[DFT-HSE06] 4H-SiC (space group No. 186), Al-for-Si substitution adjacent to an Al-for-Si substitution (Al_Si–Al_Si), 4H polytype, charge 0, spin 1, on the quasi-cubic site of Si and the quasi-cubic site of Si, about Cs symmetry, nucleus: C with 3 Si at 1.85 to 1.86 Å and 1 Al at 2.00 Å, 3.15 Å from the atom with the most spin, mean of 2 alike (remark: the ground state is unsure; probably depends on the cell's size): smallest-magnitude principal component of the carbon-13 HFC tensor = 0.13 MHz, intermediate-magnitude principal value of the ¹³C hyperfine tensor = 3.32 MHz, ¹³C hyperfine principal value Azz (largest in magnitude) = 20.2 MHz, core-polarization contribution to the ¹³C isotropic hyperfine coupling constant = -8.83 MHz
[DFT-HSE06] C (space group No. 227), substitutional S impurity adjacent to a substitutional Be impurity (S_C–Be_C), charge -1, spin 1/2, about Cs symmetry, nucleus: C with 3 C at 1.51 Å and 1 Be at 1.61 Å, 2.54 Å from the atom with the most spin: smallest-magnitude principal component of the carbon-13 HFC tensor = 23.7 MHz, intermediate-magnitude principal value of the ¹³C hyperfine tensor = 23.9 MHz, ¹³C hyperfine principal value Azz (largest in magnitude) = 29.0 MHz, core-polarization contribution to the ¹³C isotropic hyperfine coupling constant = -1.08 MHz